Simulation summary

crystal, symmetry, system, expt., functional, remark, result
monoclinic Zr₄NbN₅, C2/m, -, -, WC, -, "near-Fermi-level density of states (DOS, window half-width ≈ 0.4 eV) 0.335 states/eV per atom"
orthorhombic InGaAlP₃, Imm2, "neutral aluminum self-interstitial (Alᵢ), 30-atom cell, from the pure elements", -, DFT (PBE), -, E_form 3.34 eV
monoclinic ordered Ge₀.₅Si₀.₅O₂, P2/c, -, -, PET-OMAD-S (machine-learned potential), -, average volume per atom 8.4 A^3/atom
rhombohedral NaInF₄(112̄0) surface, R3̄m, 5.8 Å film, -, SevenNet-0 (machine-learned potential), -, γ_surf 0.22 J m⁻²
trigonal CSi₇, P3m1, -, -, WC, -, "near-Fermi-level density of states (DOS, window half-width ≈ 0.2 eV) 0.100 states/eV per atom"
monoclinic ordered Pb₂ZnSe₀.₅Te₂.₅, Pm, -, -, HSE03, -, calculated largest spacing between adjacent energy levels near the Fermi level 0.860 eV; calculated HOMO-LUMO energy gap ΔEHL 0.860 eV
trigonal PbBrI, P3m1, "nanosheet, 2 layers", -, rev-vdW-DF2, doubtful, VBM depth below vacuum 6.99 eV
MnP-type PdSi, Pnma, "(010) surface, 10.4 Å film", -, PET-OMAD-S (machine-learned potential), -, γ_surf 1.51 J m⁻²
BaSrPt2As2, P-3m1, "neutral Ba vacancy, 24-atom cell", -, DFT-LDA, doubtful, "near-Fermi-level density of states (DOS, window half-width ≈ 0.4 eV) 0.627 states/eV per atom"
tetragonal ordered Ge₀.₁₂₅Si₀.₈₇₅, P4̄2m, "phosphorus-for-germanium substitution (PGe), under -2.25% of biaxial strain in the (001) plane, 1 in 4", -, DFT (PBEsol), -, substitution energy E_sub -0.12 eV
V2CO, R-3m, "(11-20) surface, 8.8 Å film", -, DFT (PBEsol), -, γ_surf 2.53 J m⁻²
chalcopyrite CuGaSe₂, I4̄2d, "neutral selenium self-interstitial (Seᵢ), 32-atom cell", -, DFT (PBEsol), -, calculated HOMO-LUMO energy gap ΔEHL 0.196 eV
hexagonal Mo₃Mn₃Pt₂, P6̄m2, -, -, DFT (PBEsol), -, "near-Fermi-level density of states (DOS, window half-width ≈ 0.4 eV) 0.897 states/eV per atom"
monoclinic LiTaO₃, C2/m, -, "LiTaO3 (hexagonal, R3c): formation enthalpy -1419.2 kJ/mol (298 K)", revPBE, -, E_form -2.61 eV per atom
tetragonal ordered Hf₀.₇₅Ti₀.₂₅C, P4/mmm, -, -, DFT (PBEsol), -, E_form -0.95 eV per atom
orthorhombic HfZrO₃S, Pmm2, -, -, DFT (PBEsol), -, lattice parameter a 3.507 Å; cell parameter along the b axis 3.890 Å; c-axis lattice parameter 6.334 Å
cubic ordered Mg₀.₅Zn₀.₅Al₂O₄, F4̄3m, -, -, DFT-LDA, -, average volume per atom 9.2 A^3/atom
monoclinic Ag₂ZnSiO₄, Pc, "germanium-for-silicon substitution (GeSi), 1 in 4", -, DFT (PBEsol), -, substitution energy E_sub 3.34 eV
Si2CGe, R3m, "(11-20) surface, 3.5 Å film", -, DFT (PBE), -, VBM depth below vacuum 4.80 eV
monoclinic CdMnCl₄, C2/m, "nanosheet, 1 layer", -, DFT-LDA, -, maximum local spin moment 4.301 μB
LaAu, Pm-3m, "(110) surface, 21.0 Å film", -, DFT (PBEsol), -, WF 2.88 eV
TiW2CN2, P-6m2, "Mn substituting for W, 1 in 8", -, rev-vdW-DF2, doubtful: it includes the strain energy of another functional's geometry, substitution energy E_sub 1.29 eV
CaN2, I4/mmm, "(100) surface, 9.0 Å film", -, PBE+D3, -, WF 2.60 eV
InAs, -, "slab cut parallel to the (110) plane, about 11 Å thick, with N for the outermost As", -, DFT (PBE), -, WF 4.57 eV